First-principles data

PBEsol predicts that Al diffusion along the Σ19 (116)[1-10] symmetric tilt grain boundary in bcc Mo (remark: the same calculation in r2SCAN missed its lab check) has a solute segregation energy from the preferred site in bulk molybdenum (negative for binding) of -0.59 eV.